First-principles data

[r²SCAN+rVV10] chalcopyrite ZnSnAs2(102) surface (space group I-42d): surface energy = 0.83 J/m²